Within DFT (r2SCAN), ZrRuZn11 (C2/m) is found to have a permittivity at 633 nm (ε1) of -1.9 and a permittivity at 633 nm (ε2) of 22.